Calculated properties

solid Cu(C7H11N2)2 (C7H11N2 has SMILES CC([NH-])=CC1=NCCC1), P-1 molecular crystal with 2 formula units in the primitive unit cell
functional: r2SCAN+rVV10//rev-vdW-DF2
remark: the same calculation in rev-vdW-DF2 missed its lab check on differences between like compounds; melting and decomposition are ignored
log10 of the vapor pressure in Pa at 25 °C: -7.3
log10 of the vapor pressure in Pa at 125 °C: -0.9
log10 of the vapor pressure in Pa at 175 °C: 1.2
log10 of the vapor pressure in Pa at 225 °C: 2.9
sublimation temperature T<sub>sub</sub> at a vapour pressure of 1 mmHg: 474 K

Mo3B2 [P4/mbm], r2SCAN structure
functional: r2SCAN + spin-orbit coupling + Boltzmann transport with a constant mean free path
remark: not checked against measurements
three-axis-averaged transverse orbital Δρ/ρ(0) at Bℓ = 100 T nm (ℓ the mean free path): 2.5 %
three-axis-averaged transverse orbital Δρ/ρ(0) at Bℓ = 1000 T nm (ℓ the mean free path): 44 %
ordinary (orbital) longitudinal magnetoresistance averaged over three axes at a field–mean-free-path product of 100 T nm: 0.67 %
ordinary (orbital) longitudinal magnetoresistance averaged over three axes at a field–mean-free-path product of 1000 T nm: 10 %

amorphous phase of In-Ga-Zn-O with 2:1:1 cation stoichiometry, O atom (bonded to 1 In, 2 Ga and 1 Zn; 2.05 Å from the defect) at interstitial H (charge -1; as a hydroxyl; nearest metals Ga at 2.4 Å, Zn at 2.6 Å, Ga at 2.6 Å, Ga at 2.6 Å and In at 2.9 Å)
functional: r2SCAN meta-GGA
remark: such values missed their lab check; a learned potential made the glass; the structure isn't a minimum in HSE06; metals trap two of the electrons, and in HSE06 such forms are almost never as stable as charge +1; includes a lasting rearrangement of the glass; the sign means little, as η is near 1
¹⁷O NMR quadrupolar coupling parameter C_Q: 2.18 MHz
η<sub>Q</sub>: 0.95

amorphous InGaZnO4, Ga atom (bonded to 4 O; 3.11 Å from the defect) at an O vacancy (charge +2; the missing O was bonded to 2 Ga and 1 Zn; nearest metals Ga at 2.3 Å, Zn at 2.4 Å, Ga at 2.4 Å, Ga at 3.1 Å and In at 3.5 Å)
functional: r2SCAN meta-GGA
remark: such values missed their lab check; a learned potential made the glass; the sign means little, as η is near 1
⁷¹Ga quadrupole coupling constant (C_Q): -15.2 MHz
η<sub>Q</sub>: 0.95

O vacancy near the interface of monoclinic-phase HfO<sub>2</sub>(001) on an amorphous SiO<sub>2</sub> layer, 5.9 Å into the monoclinic HfO2 from interface 1, total charge 0, reaction: among the atoms of the O vacancy + H2, a step that breaks Hf-H, Hf-H and Hf-H and forms Hf-H and Hf-H
functional: RPBE
remark: one path at one site in one model; not checked against measurements
E<sub>FS</sub> − E<sub>IS</sub>: 0.05 eV

uncovered Pt(111) substrate, one impact of a neutral 4 eV Xe atom, approach at 45° from perpendicular, extrapolated incoming path passing two first-layer Pt atoms at 1.31 and 1.61 Å, target temperature 0 K
functional: r2SCAN molecular dynamics
remark: one trajectory, not a mean
maximum Xe penetration depth (measured from the highest target atom, negative above it): -1.98 Å
nearest approach of the impinging particle to any platinum atom: 2.47 Å
maximum Pt recoil energy in the slab: 0.22 eV

elementary step CH<sub>2</sub>* → CH* + H* on β-Mo<sub>2</sub>N(001) (Mo/N termination)
functional: RPBE//rev-vdW-DF2
remark: not checked against measurements
reaction energy with each species adsorbed separately: -0.53 eV

gaseous NbH4⁻, anion of: niobium tetrahydride
functional: ωB97M-V//ωB97X-D3(BJ)
spin multiplicity of the ground state: 3